DFT results

We ran r2SCAN on Ca2Ga4Se5S3 [P1] and found that its frequency of the highest optical mode at Γ in the computed cell is 370.7 cm⁻¹ and its energy of mixing ΔE_mix (reference states: CaGa2S4 and CaGa2Se4, both in space group Cccm) is 7.184 meV per atom.
We ran HSE06 on Cs2MgPbS4 [I-42m] and found that its frequency of the highest optical mode at Γ in the computed cell is 333.6 cm⁻¹.
We ran LDA on HfZrS4 [P2/m] and found that its frequency of the highest optical mode at Γ in the computed cell is 344.1 cm⁻¹.
When Pb3CdTe2S2 [Pmmm] is calculated with GAM, the frequency of the highest optical mode at Γ in the computed cell is 140.1 cm⁻¹.
When Ba2SnBi [P4/mmm] is calculated with PET-OMat-S (machine-learned potential), the frequency of the highest optical mode at Γ in the computed cell is 110.9 cm⁻¹.
When Cs2KRbSeS [I2_12_12_1] is calculated with LDA, the frequency of the highest optical mode at Γ in the computed cell is 170.3 cm⁻¹.
When In2Al2N3As [Pm] is calculated with PET-MAD-S 1.6 (machine-learned potential), the frequency of the highest optical mode at Γ in the computed cell is 628.1 cm⁻¹.
When CoNi5 [P2/m] is calculated with PET-OMat-S (machine-learned potential), the frequency of the highest optical mode at Γ in the computed cell is 297.4 cm⁻¹.
When CaMgInZn3 [I4/mmm] is calculated with PBEsol, the frequency of the highest optical mode at Γ in the computed cell is 212.4 cm⁻¹.
We ran PET-MAD-S 1.6 (machine-learned potential) on Ta2AsP [Cm] and found that its frequency of the highest optical mode at Γ in the computed cell is 396.2 cm⁻¹.
When Hf3PbO8 [I-42m] is calculated with r2SCAN, the frequency of the highest optical mode at Γ in the computed cell is 699.7 cm⁻¹.
We ran SevenNet-0 (machine-learned potential) on AgGeSiAs2P [P1] (remark: doubtful: it relaxed to a cell whose proportions differ from the given one's by over 8%) and found that its frequency of the highest optical mode at Γ in the computed cell is 404.4 cm⁻¹ and its energy of mixing ΔE_mix (reference states: AgGeSiP3 and AgGeSiAs3, both in space group Cm) is -24.29 meV per atom.
When Ti3RhMn2 [P4/mmm] is calculated with MACE-MPA-0 (machine-learned potential), the frequency of the highest optical mode at Γ in the computed cell is 291.7 cm⁻¹.
When In2AsP [P4/mmm] is calculated with PET-OMAD-S (machine-learned potential), the frequency of the highest optical mode at Γ in the computed cell is 218.6 cm⁻¹ and the energy of mixing ΔE_mix (reference states: InP and InAs, both in space group Fm-3m) is 14.43 meV per atom.
We ran PET-MAD-S 1.6 (machine-learned potential) on Sr2Ir2CdSi [P4mm] and found that its frequency of the highest optical mode at Γ in the computed cell is 383.1 cm⁻¹.
We ran r2SCAN on CsRb4ICl4 [Imm2] and found that its frequency of the highest optical mode at Γ in the computed cell is 145.8 cm⁻¹ and its energy of mixing ΔE_mix (reference states: CsRb4I5 and CsRb4Cl5, both in space group Immm) is 16.29 meV per atom.
When Ba3SrZn4O8 [Pm] is calculated with r2SCAN, the frequency of the highest optical mode at Γ in the computed cell is 670.0 cm⁻¹ and the energy of mixing ΔE_mix (reference states: SrZnO2 and BaZnO2, both in space group Pnma) is 8.585 meV per atom.
When AcY2Tl3Te6 [C2/m] is calculated with PBEsol, the frequency of the highest optical mode at Γ in the computed cell is 158.0 cm⁻¹ and the energy of mixing ΔE_mix (reference states: AcTlTe2 and YTlTe2, both in space group R-3m) is 8.386 meV per atom.
When CdAgScTe3 [P1] is calculated with PBEsol, the frequency of the highest optical mode at Γ in the computed cell is 247.5 cm⁻¹.
When Sr2LuBiO6 [Fm-3m] is calculated with r2SCAN, the frequency of the highest optical mode at Γ in the computed cell is 763.1 cm⁻¹.
We ran PET-MAD-S 1.6 (machine-learned potential) on NbMo2W [P4/mmm] and found that its frequency of the highest optical mode at Γ in the computed cell is 235.7 cm⁻¹ and its energy of mixing ΔE_mix (reference states: NbW3 and NbMo3, both in space group P4/mmm) is -27.53 meV per atom.
When CaFeBiHfO6 [R3] is calculated with HSE06 (remark: not the ground state), the frequency of the highest optical mode at Γ in the computed cell is 654.4 cm⁻¹, the maximum spin magnetic moment on a single atom is 4.132 Bohr magnetons and the energy of mixing ΔE_mix (reference states: CaBi2HfO6 and CaFe2HfO6, both in space group R3) is 27.06 meV per atom.
We ran HSE06+D3 on ScSeCl [Pmmn] and found that its frequency of the highest optical mode at Γ in the computed cell is 328.0 cm⁻¹.
We ran PET-OMAD-S (machine-learned potential) on AgBC4P2N2 [Cmm2] and found that its frequency of the highest optical mode at Γ in the computed cell is 2253 cm⁻¹.